Within PET-OMat-S (machine-learned potential), Be3Hg5S6Se2 [P3m1] is found to have a B0 of 54 GPa.

Within PET-OMat-S (machine-learned potential), ZrMoN2 [P312] (remark: without LO-TO splitting) is found to have an ω_max(Γ) of 518 cm⁻¹.